fluorite-type LaH₂ (Fm3̄m), (110) face, film 5.9 angstroms in thickness by revPBE+D3(BJ) => density of states within about 0.2 eV of the Fermi level 0.377 states/eV per atom
CoWP (Pnma), (001) face, film 6.7 angstroms in thickness by GGA-PBE => density of states within about 0.2 eV of the Fermi level 0.678 states/eV per atom
ordered Zr₀.₅Ti₀.₅Ge₀.₅Si₁.₅ (C2), (100) face, film 6.5 angstroms in thickness by GGA-PBEsol => density of states within about 0.2 eV of the Fermi level 0.599 states/eV per atom
PtNi₃ (C2/m), (100) face, film 8.5 angstroms in thickness by DFT-LDA => density of states within about 0.2 eV of the Fermi level 1.792 states/eV per atom, spin polarisation near the Fermi level -74.84 %, largest spin moment on one atom 0.741 μB
LuNi2B2C (I4/mmm) by PW91 => density of states within about 0.2 eV of the Fermi level 0.487 states/eV per atom
ScAu2, (001) film, about 13 Å thick, with Ag for the outermost Au by PBEsol+SOC (remark: doubtful) => density of states within about 0.2 eV of the Fermi level 0.531 states/eV per atom
C49 TiSi2 (Cmcm), (001) surface, 7.1 Å film by GGA-PBEsol => density of states within about 0.2 eV of the Fermi level 0.459 states/eV per atom
hexagonal ReB2 (P63/mmc), (10-10) surface, 5.0 Å film by r²SCAN+D3(BJ)-ATM => density of states within about 0.2 eV of the Fermi level 0.300 states/eV per atom